DFT results

Within GGA-PBEsol, a neutral vacancy on the Zn sublattice (V_Zn) in a sheet of Mg-Zn-Bi compound MgZnBi (periodic cell with 24 atoms) (remark: doubtful) is found to have an electron work function of 4.18 eV.

Within DFT-LDA, an ordered Zr₀.₅Ti₀.₅N(101̄0) slab in P3̄m1, no. 164 (t_film = 9.0 Å) is found to have an electron work function of 4.04 eV.

Within GGA-PBEsol, a (001) slab of Ti-V-Ir compound Ti₅VIr₆ in Immm, no. 71 (t_film = 18.2 Å) is found to have an electron work function of 4.61 eV.

A (110) slab of Ag₄SnSb (silver tin antimonide) in P4/mmm, no. 123 (t_film = 7.8 Å) was studied in GGA-PBEsol, where its electron work function equals 4.49 eV.